Simulation summary

According to r2SCAN+rVV10, a slab model of the orthorhombic Pca21 HfO$_{2}$ (001) surface (free-standing, 3 cation layers) (P$_{s}$ along c, 1 × (F⁻ adsorbed on the + face, F replacing O on the − face) per cell of area 26 Å²) (remark: not checked against measurements; the k-mesh can miss a band edge) has an ionisation energy E$_{I}$ on the P+ side of 6.12 eV, an IP (P⁻ surface) of 7.48 eV, an electron affinity of the positive polar surface of 2.41 eV, an electron affinity (negative polarization face) of 3.77 eV and a calculated energy band gap (counting any surface states) of 3.71 eV. According to one-shot HSE06 on r2SCAN+rVV10 orbitals and geometries, an M-phase (P21/c) ZrO$_{2}$ (111) film with 5 layers of metal ions and vacuum on both sides (with 4 adsorbed HF per face in a 49 Å² surface unit cell) (remark: not checked against measurements; sensitive to the arrangement of H; the k-mesh can miss a band edge) has an ionisation energy (mean of both faces) of 8.59 eV, an EA (average of both surfaces) of 3.16 eV and a calculated energy band gap (counting any surface states) of 5.43 eV.